Calculated properties

Q: What does PBE+D3 give for triclinic Mg4SiGe3N8 in P1, No. 1?
A: The conduction-band effective mass is 0.28 m_0.

Q: What does PBE give for rhombohedral Mg8As4Br3Cl in R-3m, No. 166?
A: The conduction-band effective mass is 0.28 m_0.

Q: What does rev-vdW-DF2 give for rhombohedral GeBi2Se4 in R3m, No. 160?
A: The conduction-band effective mass is 0.27 m_0.

Task: estimate the PBEsol result for Sr4Se3S in Pm-3m.
Answer: conduction-band effective mass 0.37 m_0

Task: estimate the LDA result for an ultrathin sheet of monoclinic Mg2ZnCl6 in C2/m, No. 12 (2 layers).
Answer: conduction-band effective mass 0.41 m_0

Q: What does LDA give for orthorhombic CsRbSnBrCl5 in Imm2, No. 44?
A: The conduction-band effective mass is 0.36 m_0.

Q: What does optB88-vdW give for rhombohedral NaLiTaNbO6 in R3, No. 146?
A: The conduction-band effective mass is 1.18 m_0.

Q: What does rev-vdW-DF2 give for an ultrathin sheet of α-MoO3 in Pnma, No. 62 (1 layer)?
A: The conduction-band effective mass is 0.60 m_0.

Task: estimate the r²SCAN+rVV10 result for hexagonal WAsBr in P6_3mc, No. 186.
Answer: conduction-band effective mass 0.50 m_0

Task: estimate the WC result for cubic ordered AlAs0.75P0.25 in P-43m, No. 215.
Answer: conduction-band effective mass 0.37 m_0

Task: estimate the r2SCAN result for cubic Ca4Cl5F3 in P-43m, No. 215.
Answer: conduction-band effective mass 1.31 m_0

Task: estimate the r2SCAN result for monoclinic Cu3Al2InO6 in C2/m, No. 12.
Answer: conduction-band effective mass 0.61 m_0

Q: What does PBEsol give for orthorhombic Cs2PbCdBr3Cl3 in Pmmm, No. 47?
A: The conduction-band effective mass is 0.33 m_0.

Task: estimate the non-SCC DFTB+LJ (tight binding) result for 3R-MoS2 in R3m.
Answer: conduction-band effective mass 0.90 m_0
When MoS2 (P63/mmc) is measured, the electron mass is 0.85 m_e (approximate, electron-doped surface layer, density of order 1e13 cm-2, ARPES).

Q: What does vdW-DF2 give for rhombohedral Li2ZrMoO6 in R-3, No. 148?
A: The conduction-band effective mass is 0.65 m_0.

Q: What does optB88-vdW give for a sheet of Pb2SeS?
A: The conduction-band effective mass is 0.16 m_0.